DFT results

1. WMoVSe6, neutral Se vacancy (next to 1 V and 2 W) in a sheet, 27-atom cell: DFT (r2SCAN) (remark: doubtful) IP 5.44 eV